According to PW6B95-D3(BJ)//ωB97X-D3(BJ), the entrance-channel complex of the gas-phase WCl$_{2}$F$_{3}$ + HF → WClF$_{4}$ + HCl protolysis (doublet state) (remark: not checked against measurements; strong spin-orbit coupling is left out) has a H − H(separated reactants) at 298 K of -42.2 kJ/mol. At the ωB97M-V//ωB97X-D3(BJ) level, the entrance-channel complex of the gas-phase Sn(OH)Cl + H$_{2}$O → Sn(OH)$_{2}$ + HCl protolysis (singlet spin state) (remark: not checked against measurements) shows a H − H(separated reactants) at 298 K of -54.7 kJ/mol. At the ωB97M-V//ωB97X-D3(BJ) level, the reactant complex of the gas-phase protolysis Sc(acac)3 + HI → Sc(acac)2I + Hacac (singlet; Hacac: acetylacetone (enol), acac: acetylacetonate) (remark: not checked against measurements) shows a H − H(separated reactants) at 298 K of -17.1 kJ/mol. According to ωB97M-V//ωB97X-D3(BJ), the reactant complex of the gas-phase protolysis Al(CH3CH(CH3)O)(CH3O)(CH3) + CH3OH → Al(CH3CH(CH3)O)(CH3O)2 + CH4 (singlet) (remark: not checked against measurements) has a H − H(separated reactants) at 298 K of -91.4 kJ/mol.